Simulation summary

compound	symmetry	system	theory	remark	log10 of the equilibrium concentration of dissolved Ar in atoms per host atom at 100 °C	log10 of the equilibrium concentration of dissolved Ar in atoms per host atom at 400 °C	log10 of the equilibrium concentration of dissolved Ar in atoms per host atom at 800 °C
Ru	P6$_3$/mmc, No. 194	Ar interstitial defect, under 1 bar of Ar, if no compound forms	RPBE on rescaled r2SCAN geometries	not checked against measurements; the small cell strains the interstitial, raising its energy	-197.4	-112.6	-73.3